DFT (r2SCAN) gives orthorhombic K2Hf2BrCl5 (#38) (remark: doubtful: the cell and its end members may not have kept one structure) a ΔH_mix relative to KHfCl3 (P63/mmc) and KHfBr3 (P63/mmc) of -0.461 meV per atom.